Simulation summary

InN in the P63mc structure containing 4.5×10²⁰ tin impurities per cubic centimeter on 1.39% of the indium lattice positions, periodic array of neutral dopants, at the undoped r2SCAN lattice, no spin-orbit coupling by LAK on r²SCAN geometries (remark: not checked against measurements) -> E_v(doped) − E_v(undoped) for the lowest sublevel of the split edge -0.277 eV, SW of the lowest VBM sublevel 7 %, ΔE on doping of the 2nd-lowest split VBM level -0.004 eV, spectral weight w of the second-lowest-lying state split from the VB edge 92 %
BAs (F-43m) with Cd replacing 1.56% of the B atoms (5.7×10²⁰ cm⁻³), periodic array of neutral dopants, at the undoped r2SCAN lattice, no spin-orbit coupling by r²SCAN (remark: not checked against measurements; its carriers are neither clearly free nor bound; the valence band edge is ill-defined) -> E_v(doped) − E_v(undoped) for the lowest sublevel of the split edge -0.440 eV, SW of the lowest VBM sublevel 33 %, ΔE on doping of the 2nd-lowest split VBM level 0.276 eV, spectral weight w of the second-lowest-lying state split from the VB edge 64 %
hexagonal 2H-WS2 (P63/mmc) with W sites 4.17% occupied by Fe (7.7×10²⁰ dopants/cm³), bulk layered crystal, periodic array of neutral dopants, at the undoped r2SCAN+rVV10 lattice, site symmetry -6m2, no spin-orbit coupling by LAK on r²SCAN+rVV10 geometries (remark: not checked against measurements; another form is close in energy, and other methods may prefer it; the valence band edge is ill-defined) -> doping-induced valence-band-edge shift ΔE_v for the lowest split component (majority spin) -0.253 eV, majority-spin VB edge spectral weight in the lowest split component 60 %, shift of the second-lowest majority-spin VBM-derived level upon doping 0.609 eV, 2nd-lowest E_v sublevel spectral weight (majority spin) 35 %
GaAs (F-43m) with Mn replacing 3.12% of the Ga atoms (6.9×10²⁰ cm⁻³), periodic array of neutral dopants, at the undoped r2SCAN lattice, site symmetry -43m, no spin-orbit coupling by LAK on r²SCAN geometries (remark: not checked against measurements) -> doping-induced valence-band-edge shift ΔE_v for the lowest split component (majority spin) -0.509 eV, majority-spin VB edge spectral weight in the lowest split component 20 %, shift of the second-lowest majority-spin VBM-derived level upon doping 0.260 eV, 2nd-lowest E_v sublevel spectral weight (majority spin) 78 %
Cu-doped ZnSe (F-43m, 6.25% of Zn sites substituted, 1.4×10²¹ cm⁻³), periodic array of neutral dopants, at the undoped r2SCAN lattice, no spin-orbit coupling by TASK on r²SCAN geometries (remark: not checked against measurements; its carriers are neither clearly free nor bound; the valence band edge is ill-defined) -> energy of the lowest minority-spin VBM-derived level relative to the undoped VBM -0.426 eV, host VBM character of the lowest VBM-derived minority-spin level 28 %, doping-induced shift of the second-lowest level of the split valence band edge (minority spin) 0.396 eV, minority-spin spectral weight carried by the second-lowest level arising from the splitting of the valence band maximum (VBM) 70 %
Si_Sn-doped Zn2SnO4 (P4122) at 25% site fraction, 3.1×10²¹ Si/cm³, periodic array of neutral dopants, at the undoped r2SCAN lattice, no spin-orbit coupling by HSE06 on r²SCAN geometries (remark: not checked against measurements) -> E_v(doped) − E_v(undoped) for the lowest sublevel of the split edge 0.024 eV, SW of the lowest VBM sublevel 33 %, ΔE on doping of the 2nd-lowest split VBM level 0.102 eV, spectral weight w of the second-lowest-lying state split from the VB edge 39 %, shift of the third-lowest valence-band-edge sublevel upon doping 0.332 eV, SW of the third-lowest valence-band-edge sublevel 18 %
monoclinic β-Ga2O3 (C2/m) with 1.67% of the Ga atoms replaced by La (6.3×10²⁰ cm⁻³), periodic array of neutral dopants, site beside 6 O, at the undoped r2SCAN lattice, no spin-orbit coupling by LAK on r²SCAN geometries (remark: not checked against measurements) -> E_v(doped) − E_v(undoped) for the lowest sublevel of the split edge -0.132 eV, SW of the lowest VBM sublevel 8 %, ΔE on doping of the 2nd-lowest split VBM level 0.011 eV, spectral weight w of the second-lowest-lying state split from the VB edge 87 %
β-Ga2O3 (C2/m) with Se on 5.56% of the O sites (3.2×10²¹ cm⁻³), periodic array of neutral dopants, site beside 3 Ga (1 of them tetrahedral), at the undoped r2SCAN lattice, no spin-orbit coupling by r²SCAN (remark: not checked against measurements; the valence band edge is ill-defined) -> E_v(doped) − E_v(undoped) for the lowest sublevel of the split edge -0.219 eV, SW of the lowest VBM sublevel 57 %, ΔE on doping of the 2nd-lowest split VBM level 0.997 eV, spectral weight w of the second-lowest-lying state split from the VB edge 26 %